When a vacuum-separated ZrO2 (111) slab containing 5 cation planes and constructed from the non-centrosymmetric orthorhombic structure (space group Pca2_1) (peroxide-type oxygen adsorption on both sides, 1 O per side per 46 Å² cell, polar c-axis) is calculated with r²SCAN+rVV10 (remark: not checked against measurements; it may have no barrier to the lower form; only metastable), the mean bond length of O bound to 2 cations (at the polarization's negative face) is 2.01 Å, the mean Bader charge of O bound to 2 cations (at the polarization's negative face) is -1.24 e, the mean bond length of O bound to 3 cations (at the polarization's negative face) is 2.14 Å, the mean Bader charge of O bound to 3 cations (at the polarization's negative face) is -1.32 e, the mean bond length of O bound to 4 cations (at the polarization's negative face) is 2.20 Å and the mean Bader charge of O bound to 4 cations (at the polarization's negative face) is -1.33 e.

We ran r²SCAN+rVV10 on the 5-cation-layer unsupported (110) slab of polar Pmn2_1 HfO2 (indexed with a = 3.4 Å, b = 5.1 Å, c = 3.8 Å, no adsorbates) (remark: not checked against measurements) and found that its mean bond length of O bound to 2 cations (at the surface) is 2.03 Å, its mean Bader charge of O bound to 2 cations (at the surface) is -1.29 e, its mean bond length of O bound to 3 cations (at the surface) is 2.14 Å, its mean Bader charge of O bound to 3 cations (at the surface) is -1.33 e, its mean bond length of O bound to 4 cations (at the surface) is 2.19 Å and its mean Bader charge of O bound to 4 cations (at the surface) is -1.34 e.